gas-phase protolysis MoH2Cp2 + N2H4 → MoH2(NH2NH)Cp + CpH; r2SCAN-D4//ωB97X-D3(BJ) (remark: the same calculation in ωB97M-V missed its lab check on transition metals' reaction enthalpies); reaction enthalpy at 298 K: 131.2 kJ/mol
gas-phase oxidative-addition pathway from RhCl(CO) + SiH2Cl2 to Rh(SiH2Cl)Cl2(CO); CCSD(T)//ωB97X-D3(BJ) (remark: the same calculation in ωB97M-V missed its lab check on transition metals' reaction enthalpies); reaction enthalpy at 298 K: -92.6 kJ/mol
gas-phase reaction CF3C(O)CCOH → CF3C(O)CCO + H; ωB97M(2)//PBE0-D3(BJ) (remark: not checked against measurements); reaction enthalpy at 298 K: 298.1 kJ/mol
gas-phase reaction Sc(acac)3 → Sc(acac)2(CH3) + CH3C(O)CHCO, acac: acetylacetonate; ωB97M(2)//PBE0-D3(BJ) (remark: not checked against measurements); reaction enthalpy at 298 K: 359.7 kJ/mol